Crystal, Space group, Method, Remark, Calculated band gap [eV]
trigonal RbNaNpF₆ (rubidium sodium neptunium fluoride), #163, DFT-r2SCAN, -, 2.05
monoclinic NaUVO₅ (sodium uranium vanadium oxide), #15, DFT-HSE06, -, 2.07
layered antiperovskite Li₇O₂Br₃, -, DFT-HSE06, -, 5.93
orthorhombic Li₅CrCl₈ (lithium chromium chloride), #65, DFT-HSE06, -, 4.19
orthorhombic BaIn₂Te₂Se₂, #66, DFT-HSE06, -, 2.31
hexagonal intermetallic ErPt₂Sn, #194, DFT-r2SCAN, 4f levels left out, 0.00
MnAl2TiO6, R3, r2SCAN+U, -, 2.49
TeF6, Pnma, DFT-HSE06, -, 7.16
hexagonal terbium trihydride, -, DFT-HSE06, 4f levels left out, 0.27
CaRh2Sn2, P4/nmm, DFT-HSE06, -, 0.00
triclinic KBiCu₂S₃ (potassium bismuth copper sulfide), #2, DFT-HSE06, -, 1.44
monoclinic intermetallic SrPdAg₃, #11, DFT-r2SCAN, -, 0.00